{"formula": "phosphorus substituting for cobalt at the Σ5 (310)[001] symmetric tilt grain boundary in fluorite CoSi₂", "case": "areal solute density 1/0.89 nm⁻²", "xc": "RPBE", "remark": "not checked against measurements", "segregation energy from a substitutional site in bulk CoSi2 (negative if bound) (most stable site) [eV]": -0.48}